DFT results

[r²SCAN+rVV10] amorphous Al2O3 with 7.2 OH per nm², MoOF4 adsorbed on a full inhibitor layer of bis(dimethylamino)dimethylsilane (bound by SiMe2(NMe2)2 + H* → SiC4H12N* + C2H7N; 1.8 per nm²), 1.11 nm² cell (remark: one patch of a glass that a learned potential made; the slab has a lower form): nearest-neighbor distance from the molecule's F to surface H = 2.10 Å, nearest-neighbor distance from the molecule's O to surface H = 2.04 Å, nearest-neighbor distance from the molecule's Mo to surface O = 2.04 Å, Mo height of the precursor above the pristine layer's top heavy atom = -1.7 Å, net Bader charge on the adsorbed molecule = -0.33 e
[r²SCAN+rVV10] non-crystalline Si3N4 with 4.3 surface NH2 and 4.3 surface NH per square nanometer, MoOF4 adsorbed on a full inhibitor layer of acetic acid (bound by AcOH + NH2* → C2H3O2* + NH3; 4.3 per nm²), less one molecule per cell,, 1.16 nm² cell (remark: one patch of a glass that a learned potential made; the slab has a lower form): nearest-neighbor distance from the molecule's F to surface H = 2.03 Å, smallest separation between an Mo atom of the molecule and an O atom of an inhibitor = 2.27 Å, Mo height of the precursor above the pristine layer's top heavy atom = 0.3 Å, net Bader charge on the adsorbed molecule = -0.10 e